CaClLiSe (R3m, rhombohedral) | TASK (remark: doubtful) | CBM effective mass: 3.44 m_0
AlGaS2Te (Cc) | r2SCAN | CBM effective mass: 0.42 m_0
CsRhSe2 (R-3m, rhombohedral) | PBEsol | CBM effective mass: 0.26 m_0
As2Ba2Ca2O (I4/mmm, tetragonal) | SCAN | CBM effective mass: 0.24 m_0
Ba2FeO6Sb (Fm-3m, cubic) | HSE06 (remark: not the ground state) | CBM effective mass: 0.58 m_0
HgPbSSe (P3m1, trigonal) | optB86b-vdW (remark: doubtful) | CBM effective mass: 0.22 m_0
Al2AsPSe8 (C2) | LDA (remark: doubtful: the gap is so narrow that the bands may be inverted) | CBM effective mass: 0.41 m_0
Cu2LaLuO2Se2 (P4mm, tetragonal) | r2SCAN | CBM effective mass: 0.26 m_0
Ag4HfTe3S (Cm) | LDA | CBM effective mass: 0.27 m_0
ordered CaAl0.5Ga0.5NbO5 (C2, monoclinic) | PBEsol | CBM effective mass: 0.99 m_0
ordered In0.25Ga0.5Al0.25P0.75Sb0.25 (Cm, monoclinic) | PBEsol | CBM effective mass: 0.14 m_0
CdIn2O6Si (R-3, rhombohedral) | LDA | CBM effective mass: 0.22 m_0